Simulation summary

- TiSiC$_2$ [No. 186]: WC volume 11.8 Å³/atom
- CaScAl6 [P4/mmm], +3% biaxial strain in the (001) plane: MS2 calculated band gap 0.00 eV
- intermetallic Rh$_5$CoAl$_6$ [No. 65]: SevenNet-l3i5 (machine-learned potential) lowest optical phonon at the zone centre (negative if imaginary) 93.49 cm⁻¹
- Ga$_2$Al$_2$BAs$_5$ [No. 160], under uniaxial strain of -2.4% in the [0001] direction: HSE06 mean transverse strain 0.479 %